DFT results

Crystal, Symmetry, Functional, Formation energy [eV per atom]
Bi3MnNbO9, P21, PBE+U, -2.05
WSeTe, P-3m1, PBE+D3(BJ), -0.28
InBSb2, R3m, DFT-LDA, 0.45
SnPbSr2O6, P4/mmm, DFT (PBEsol), -1.99